- F-terminated Si(111) (one F per top Si atom) with 10.4 F per nm² additionally adsorbed, 1.15 nm² slab cell: HSE06//r2SCAN+rVV10 (remark: a rebuilt layer, which a real surface needn't reach; r2SCAN+rVV10 missed its lab check on level shifts) vacuum-level shift ΔE$_{vac}$ from the unmodified surface, with the slab-interior potential as reference -0.32 eV
- NH$_2$-covered Si/Ti-terminated Ti$_5$Si$_3$(0001), slab cell with a surface area of 1.44 nm²: RPBE//rev-vdW-DF2 (remark: not checked against measurements) adsorbate formation energy averaged over the layer, 11.1 nm⁻², with chemical potentials set by NH$_3$(g) and H$_2$(g) 0.09 eV
- HfO2 in Pca21, C on O's site next to Y on Hf's site, charge 0, spin 1/2, on the O site with 4 Hf at a mean 2.18 Å, about C1 symmetry, nucleus: O with 1 C at 1.44 Å and 4 Hf at 2.16 to 2.74 Å, 1.44 Å from the atom with the most spin: r2SCAN on HSE06 geometries (remark: the electron may be partly the host's own) e²qQ/h for ¹⁷O -7.81 MHz, Voronoi spin population of the atom 0.101 electrons
- amorphous oxide of In and Zn in the atomic ratio 2:1, O atom (bonded to 2 In and 1 Zn at 1.89 to 2.16 Å), defect-free, melt-quenched sample 4: HSE06 on r2SCAN geometries (remark: such values missed their lab check; a learned potential made the glass) C_Q(¹⁷O) 3.60 MHz
- non-crystalline In–Ga–Zn oxide with [In]:[Ga]:[Zn] = 1:1:4, O atom (neighbours Zn at 1.94 Å (which has 4 O), Zn at 1.98 Å (4 O), Zn at 2.01 Å (4 O), Zn at 2.17 Å (5 O); 2.06 Å from the defect) at an O vacancy (charge +2; the missing O was bonded to 4 Zn; nearest metals Zn at 1.9 Å, Zn at 2.0 Å, Zn at 2.2 Å, Zn at 2.5 Å and Zn at 3.4 Å), broadening of 1 eV, energy axis shifted so the ZnO peak matches experiment: LAK with a full core hole on r2SCAN geometries (remark: such values missed their lab check; a learned potential made the glass; includes a lasting rearrangement of the glass) O K-edge absorption onset at a cross section of 0.25 Mb 531.44 eV, centre of gravity of the oxygen K-edge X-ray absorption spectrum over 528–548 eV 538.60 eV, E$_{peak}$ (O K-edge XAS, peak 1 of 2) 535.2 eV, E$_{peak}$ (O K-edge XAS, 2nd of 2 peaks) 543.7 eV
- O vacancy near the interface of monoclinic HfO$_2$ with its (001) face on amorphous SiO$_2$, 0.8 Å into the monoclinic HfO2 from interface 2, total charge +2, reaction: H in the O vacancy + H on a nearby anion → the vacancy + H2: HISS (remark: one path at one site in one model; not checked against measurements) activation energy of the forward reaction 1.40 eV, energy of the transition state relative to the final state 0.09 eV, E$_{FS}$ − E$_{IS}$ 1.31 eV
- CH$_3$Br(ads) → CH$_3$(ads) + Br(ads) on the W(110) surface: rev-vdW-DF2 (remark: this method missed its lab check) activation energy (E$_a$) relative to the adsorbed reactant state 0.29 eV, transition-state energy referenced to the vapour-phase reactant -0.57 eV
- reaction Si3H8* → SiH3SiH2* + SiH3* on Si-terminated MnP-type RhSi(011) (axes b < a < c) precovered with 4.4 PF3 per nm², slab cell with a surface area of 1.58 nm²: optB88-vdW//rev-vdW-DF2 (remark: the same calculation in rev-vdW-DF2 missed its lab check on clean surfaces' barriers; it may split as it lands; only an estimate, as no saddle converged) activation energy (E$_a$) relative to the adsorbed reactant state 0.76 eV
- excess Bi atom in non-crystalline TiB$_2$, relaxed from the largest voids, site-averaged: RPBE on r2SCAN geometries (remark: the same calculation in r2SCAN missed its lab check; a learned potential made the glass; the glass settled further at some sites; an estimate, as the glass settled further at some sites; single hops understate the barrier to diffusion) E$_{sol}$ at the saddle point of the easiest hop, referenced to bulk Bi 7.36 eV
- bare Ni(111) surface, etch step XeF2(g) → F (on 3 Ni) + XeF (on 2 Ni) (XeF2 breaking its Xe-F bond), 0.83 nm² slab cell: RPBE//r2SCAN+rVV10 (remark: not checked against measurements) energy of reaction, separated reactants to product -1.27 eV
- amorphous-phase GeO$_2$, one NH3 molecule, closest guest–host pair H···O at 2.24 Å, in one cell's bottleneck centred 2.81 Å from the nearest atom of the glass without the guest: transition-state theory on r2SCAN+rVV10 (remark: not checked against measurements; a learned potential made the glass; may hold only below about 10^-8 Pa; one of the path's saddles is unconfirmed, so the barrier may be too low; a lower path may be missing; uncertain by an order of magnitude or more; a real film may be far more permeable) log10 P at 25 °C for that cell (dilute-gas permeability P in mol/(m·s·Pa)) -10.8
- HfSe$_2$-supported ZrSSe layer (Se-Zr-S bottom to top) under the AbC AcB → AbC BaC sliding transition, stacking sequence read from the bottom up, capital letters denote anions, lattice-matched by strain: r2SCAN+rVV10 (remark: not checked against measurements) E$_b$ in AbC BaC stacking 16.56 meV/Å^2, energy barrier for layer sliding, leaving AbC BaC stacking 13.25 meV per unit cell, areal sliding energy barrier out of AbC BaC stacking 1.093 meV/Å^2, energy barrier for layer sliding, leaving AbC AcB stacking 12.85 meV per unit cell, peak shear stress τ$_{max}$, sliding from the AbC BaC stacking 254 MPa
- third transition state in the aqueous cleavage of the Si-As bond of SiF3-AsH2 (a cluster model of arsenic-doped silicon) by HF2⁻, 3 further explicit waters, etchant at 1 mol/L, associative path; at this point: Si-As breaks and 2 H transfers: B3LYP-D4/C-PCM r(Si–As_leaving) 2.519 Å, magnitude of the unstable-mode frequency 950 1/cm
- Ir in Fm$\bar{3}$m, no. 225, off-center O_Ir paired with off-center S_Ir, 108-site supercell, r = 2.73 Å, lattice-site spacing 2.72 Å, no neighbours of the host in common, O with 3 Ir neighbours, S with 3 Ir neighbours: RPBE on rescaled r2SCAN geometries (remark: the same calculation in r2SCAN missed its lab check on indium's pairs in Cu and Ag; may include binding to the vacancies beside the guests) binding energy (positive for attraction) 0.756 eV
- sphalerite (ZnS), $\mathrm{Ag_{Zn}}$ defect, charge -1, atom: Zn with 4 S at 2.28 to 2.35 Å, 3.8 Å from the defect: r2SCAN ΔSCF (remark: such values missed their lab check, which had only other elements) Zn 2p binding energy shift with respect to the pristine bulk -0.48 eV, initial-state component of the zinc 2p XPS chemical shift, referenced to the defect-free host -0.46 eV, final-state term of the Zn 2p CLS (referenced to the defect-free bulk) -0.02 eV
- dicobalt hexacarbonyl tert-butylacetylene adsorbed on α-cristobalite SiO2(101) with 4.9 F per nm², molecular adsorption, coverage 0.61 nm⁻²: r2SCAN+rVV10 (remark: not checked against measurements) adsorption energy (negative if bound) -0.74 eV
- chd* → cyclo[CH$_2$CHCHCHCHCH]* + H* on the (0001) facet of Ru precovered with 4.9 C$_2$H$_5$ per square nanometre, 1.02 nm² cell, chd: 1,3-cyclohexadiene: optB88-vdW//rev-vdW-DF2 (remark: the same calculation in rev-vdW-DF2 missed its lab check on clean surfaces' barriers; the layer has a lower arrangement that the search missed; the layer rearranges into a higher form than its reference, and a lower one may exist; the search may have missed a lower arrangement of the layer) activation energy (E$_a$) relative to the adsorbed reactant state 0.43 eV, transition-state energy relative to that on the clean surface, both referenced to the gas phase 1.80 eV
- Al(CH$_3$)$_3$I* dissociating to Al(CH$_3$)$_2$I* + CH$_3$* on Al/Cu-terminated θ-CuAl$_2$ (101): r2SCAN+rVV10//rev-vdW-DF2 (remark: this method puts whole depositions too far uphill; an adsorbate has partly split) reaction energy with each species adsorbed separately -0.74 eV
- bare InP(110), etch step CCl4(g) → CCl3 (near the surface, with no covalent bond to it) + Cl (on 1 In) (CCl4 breaking its C-Cl bond), 1.47 nm² cell: transition-state theory on HSE06-D3(BJ)//r2SCAN+rVV10 (remark: not checked against measurements) log10 of the reaction rate per free site (s⁻¹) from the gas at 1 Torr and 25 °C -2.9, log10 of the reaction rate per free site (s⁻¹) from the gas at 1 Torr and 250 °C -0.6, log10 of the reaction rate per free site (s⁻¹) from the gas at 1 Torr and 600 °C 0.9, common logarithm of the elementary-step rate constant in s⁻¹ at 25 °C, referenced to the adsorbed state -1.0, common logarithm of the elementary-step rate constant in s⁻¹ at 250 °C, referenced to the adsorbed state 5.1, common logarithm of the elementary-step rate constant in s⁻¹ at 600 °C, referenced to the adsorbed state 8.3
- H_O defect, a single H in place of O, in a-Ga$_2$O$_3$, site average: HISS + transition-state theory with r2SCAN prefactors (remark: a learned potential made the glass; not checked against measurements) log10(k/s⁻¹) of the lowest-barrier metal-to-metal H hop at 400 °C, q = +1 0.4
- ($\bar{1}$11) HfF$_4$ surface, reaction Hf* + F* + Zn(C2H5)2(g) → Hf(C2H5)* + ZnF(C2H5)(g) at a top Hf atom (originally bonded to 6 F), 1.78 nm² slab cell: HSE06-D3(BJ)//r2SCAN+rVV10 (remark: not checked against measurements) ΔE$_{uptake}$ of the ligand 1.01 eV
- Al,V co-doped antipolar orthorhombic Pbca Hf$_{0.5}$Zr$_{0.5}$O$_2$ with 9.38% Al and 9.38% V on the cation sites, zero stress, one Hf$_{13}$Zr$_{13}$Al$_3$V$_3$O$_{64}$ special quasirandom structure (SQS): r2SCAN+rVV10 (remark: not checked against measurements) energy relative to the polar orthorhombic Pca2_1 phase 37.3 meV per formula unit
- amorphous In-Ga-Zn oxide (In:Ga:Zn = 3:1:1), O atom (bonded to 2 In, 1 Ga and 1 Zn; 4.00 Å from the defect) at interstitial H (charge -1; as H on metal; nearest metals In at 1.9 Å, In at 2.0 Å, Zn at 2.7 Å, Ga at 2.9 Å and In at 3.4 Å): HSE06 on r2SCAN geometries (remark: such values missed their lab check; a learned potential made the glass; usually not the lowest form at this charge) C_Q(¹⁷O) 2.86 MHz
- an SnS-type monolayer of Pb2SSe (Pb and S above, Pb and Se below), relaxed from a polar start: HSE06 on r2SCAN+rVV10 geometries (remark: not checked against measurements) calculated energy band gap 2.04 eV
- non-crystalline In–Ga–Zn oxide with [In]:[Ga]:[Zn] = 1:3:2, O atom (bonded to 2 In and 2 Ga at 1.86 to 2.38 Å), defect-free, melt-quenched sample 8: HSE06 on r2SCAN geometries (remark: such values missed their lab check; a learned potential made the glass) C_Q(¹⁷O) 3.80 MHz
- AlN, $\mathrm{Ti_{Al}}$-$\mathrm{O_{N}}$ pair, charge -1, spin 3/2, about C1 symmetry, nucleus: Al with 4 N at 1.81 to 1.90 Å, 3.2 Å from the atom with the most spin: HSE (remark: the isotropic part lacks core polarization) ²⁷Al principal hyperfine constant A$_{ii}$ (smallest in magnitude) 11.5 MHz, intermediate-magnitude principal value of the ²⁷Al hyperfine tensor 11.8 MHz, largest-magnitude principal value of the ²⁷Al hyperfine tensor 14.0 MHz
- InSb (F-43m) with Bi on 1.56% of the Sb sites (2.3×10²⁰ cm⁻³), periodic array of neutral dopants, at the undoped r2SCAN+rVV10 lattice, no spin-orbit coupling: LAK on r2SCAN geometries (remark: not checked against measurements) ΔE$_V$ on doping (host-core aligned) 0.010 eV, Bloch character retained by the valence band edge 100 %, percentage contribution of bismuth to the valence band maximum (VBM) 1.5 %, CBM energy of the doped crystal relative to the pristine CBM, after alignment at the host cores -0.015 eV, unfolded spectral weight of the conduction band minimum 100 %, projection of the CBM state onto Bi 0.8 %
- amorphous-phase GeS$_2$, reaction S-S + H2O → S-OH + H-S of one molecule with one S-S bond, at one 2.02 Å bond picked as typical, with the attacked S bonded to 1 S and 1 Ge, and the leaving S to 1 S and 1 Ge at an angle of 105° to the bond, with the molecule beside it, before it reacts: r2SCAN+rVV10 (remark: a learned potential made the glass) S–S distance between the attacked center and the leaving atom 2.02 Å, separation between the S under attack and the incoming molecule's O 4.57 Å, distance between the attacking molecule's oxygen and the transferring hydrogen 0.97 Å, distance between the leaving S and the transferred H 4.69 Å
- Si$_{0.5}$Ge$_{0.5}$ (100) (2×1) dimer-reconstructed surface, one H per dimer atom, with 3.3 extra O/nm², recoil ejection of SiHO from the surface, collective outward-normal kick to SiHO including bridging ligands, 1 Si-Ge, 1 Si-O and 1 O-Si surface bonds, Si 1.36 Å below the highest atom, 1.22 nm² cell, 0 K: HSE06 on r2SCAN geometries (remark: not checked against measurements) ΔE for removal of neutral SiHO to infinity (all atoms frozen) 9.92 eV
- rutile SnO2 in P42/mnm, In on Sn's site, charge 0, spin 1/2, about Cs symmetry: HSE integrated spin density summed over all In sites 0.00 electrons, integrated spin density summed over all O sites 1.02 electrons, integrated spin density summed over all Sn sites -0.02 electrons
- non-crystalline In–Ga–Zn oxide with [In]:[Ga]:[Zn] = 1:3:6, Ga atom (bonded to 4 O; 3.81 Å from the defect) at an O vacancy (charge +2; the missing O was bonded to 1 Ga and 3 Zn; nearest metals Zn at 2.0 Å, Zn at 2.0 Å, Ga at 2.2 Å, Zn at 2.8 Å and Ga at 3.0 Å): HSE06 on r2SCAN geometries (remark: such values missed their lab check; a learned potential made the glass; includes a lasting rearrangement of the glass) ⁷¹Ga quadrupole coupling constant (C_Q) 20.0 MHz
- H diffusion along the coincidence interface of Ru(0001) with O-terminated α-quartz SiO2(0001), 13:4 heterointerface supercell, azimuthal angle 13.9°, misfit strain of -0.9% and -0.9% accommodated in SiO$_2$: RPBE (remark: the same calculation in r2SCAN missed its lab check; an idealized interface; metastable, as the host can rebuild around the defect; some host atoms leave their sites in the lowest form) activation energy for migration of interstitial H along [2$\bar{1}$$\bar{1}$0] 1.49 eV, activation energy for migration of interstitial H along [01$\bar{1}$0] 1.49 eV